| Compound | Space group | Case | Functional | Remark | Result |
|---|---|---|---|---|---|
| V2IrC | - | (11-20) surface slab, ~7 Å thick, indexed on the ordered crystal's axes | PBEsol | - | work function 4.22 eV |
| RhPt | I41/amd | (110) slab, film thickness 5.4 Å | rev-vdW-DF2 | doubtful: it includes the strain energy of another functional's geometry | surface energy 2.66 J/m² |
| Nb3S4 | P63/m | C substituting for S (4-fold site), x_C = 6.25% | r2SCAN | - | lattice constant a 9.711 Å; lattice constant c 3.373 Å; mean distance from the doped site to its 4 nearest neighbours 2.267 Å; change in volume per atom -0.018 % |
| RuPdGaAl | Pmmm | neutral vacancy on the Pd sublattice, 32 atoms/cell | r2SCAN | - | mean outward shift of the defect site's first shell of neighbours -0.113 Å; largest shift of a host atom 0.129 Å |
| Hf2TiS2Se4 | P-3m1 | neutral vacancy on the Ti sublattice, relative to the pure elements, supercell of 36 atoms | r²SCAN+D3(BJ) | - | formation energy 8.02 eV |
| RuPd3SiGe3 | Pm | - | optPBE-vdW | - | volume 16.0 Å³ per atom |
| NaSrLaF6 | P3 | O substituting for F (next to 8 F, 1 La, 1 Na and 2 Sr), 8.33% O | evGW0@r²SCAN | doubtful | calculated widest gap near the Fermi level 5.922 eV |
| In3Se4 | R-3m | Al substituting for In (3-fold site), 1 out of 12 | LDA | - | density of states within about 0.4 eV of the Fermi level 0.177 states/eV per atom |
| TiAgAl3 | R3m | neutral vacancy on the Al sublattice (next to 3 Ag and 9 Al), relative to the pure elements, supercell of 35 atoms | SOGGA11 | doubtful: it includes the strain energy of another functional's geometry | formation energy 0.50 eV |
| Be4Sn4P4Bi3Sb | P1 | - | MACE-MPA-0 (machine-learned potential) | - | formation energy -0.02 eV per atom |
| CsAgTeS3 | P21/c | (001) slab, film thickness 8.2 Å | HSE06 | - | electron affinity 2.50 eV |
| TiFeIrGa | F-43m | - | MACE-MPA-0 (machine-learned potential) | - | lowest optical phonon at the zone centre (negative if imaginary) 170.6 cm⁻¹ |
| MnFeCo2 | P4/mmm | Ni substituting for Fe, x_Ni = 25% | r²SCAN+rVV10 | - | density of states within about 0.4 eV of the Fermi level 0.545 states/eV per atom; spin polarisation near the Fermi level -14.27 %; net spin moment of the cell 35.4 μB; largest spin moment on one atom 3.247 μB |
| Ga4AlN2P3 | R3m | Pb substituting for Ga (site 3 of 4), 1 in 12 | HSE06 | - | density of states within about 0.4 eV of the Fermi level 0.121 states/eV per atom |
| Mg2Rh5AlB2 | P4/mbm | - | r2SCAN | - | formation energy -0.76 eV per atom |
| SrAg2SnS4 | I222 | - | PET-OMat-S+D3(BJ) (machine-learned potential) | - | formation energy -0.83 eV per atom |
| Pt3In | P63/mmc | (0001) slab, film thickness 9.2 Å | PBEsol | - | density of states within about 0.2 eV of the Fermi level 1.124 states/eV per atom |
| Ti4C3Sb | P63/mmc | P substituting for C (site 1 of 2), x_P = 16.7% | LAK | - | density of states within about 0.4 eV of the Fermi level 0.414 states/eV per atom |
| Rb2ZnGe | Cmcm | neutral vacancy on the Ge sublattice, 32 atoms/cell | PBEsol | doubtful: the moment doesn't fit the electron count, so bands are partly filled on this k-mesh | calculated gap between filled and empty levels 0.000 eV |
| Ga3NPAs | P3m1 | neutral vacancy on the Ga sublattice (site 4 of 6), relative to the pure elements, supercell of 36 atoms | r2SCAN | - | formation energy 2.65 eV |
| Fe4CoGa | Cm | - | HSE06 | - | volume 12.5 Å³ per atom |
| Pt3GaO8 | R-3m | neutral Ga on the Pt site, 24 atoms/cell | optB88-vdW | - | density of states within about 0.4 eV of the Fermi level 0.657 states/eV per atom |
| CaFePN | P4/nmm | (100) surface, 5.4 Å film | PBEsol | - | magnetic moment 0.30 μB per atom |
| YO2 | C2/m | (010) slab, film thickness 9.3 Å | HISS | doubtful: it includes the strain energy of another functional's geometry | surface energy 1.51 J/m² |
| Cu4Hg2Si2S4Te3Se | P1 | - | HSE06 | - | density 5.886 g/cm³; mean distance to the nearest neighbour 2.332 Å; lattice constant a 6.806 Å; lattice constant b 6.916 Å; lattice constant c 8.173 Å; mean distance from Se to its 4 nearest neighbours 2.513 Å |
| Ba2ScPd4Sn3 | P-4m2 | - | r2SCAN | - | lattice constant a 4.664 Å; lattice constant c 11.21 Å |
| Fe4CoGe2 | R-3m | neutral Ge-on-Fe antisite (next to 1 Co, 9 Fe and 4 Ge), 28-atom cell | PBEsol+DMFT | - | largest lasting moment of a d shell in the paramagnet 2.152 μB; largest instantaneous moment of a d shell 2.493 μB |
| MnFe2Si | Fm-3m | - | PBEsol+DMFT | - | largest lasting moment of a d shell in the paramagnet 2.671 μB; largest instantaneous moment of a d shell 3.014 μB |
| MgY2Rh3 | P-3m1 | Ir substituting for Rh (next to 4 Mg and 4 Y), 1 out of 18 | vdW-DF2 | doubtful: it includes the strain energy of another functional's geometry | substitution energy 0.13 eV |
| Na2BiInSe4 | P2/m | neutral Na vacancy (site 2 of 2), 32-atom cell | LDA | doubtful | net spin moment of the cell 0.485 μB; largest spin moment on one atom 0.027 μB |
| PtSnTa2Se8 | P3m1 | neutral vacancy on the Ta sublattice (site 1 of 2), 36 atoms/cell | r²SCAN+D3(BJ) | - | density of states within about 0.4 eV of the Fermi level 0.335 states/eV per atom |
| Ti3Si | Pm-3n | neutral vacancy on the Si sublattice, 32-atom supercell, Si-rich conditions | r2SCAN | - | formation energy 4.45 eV |